First-principles data

orthorhombic Si₂N₃H in Cmc2₁, #36 / HSE06 / calculated lowest direct bandgap: 6.77 eV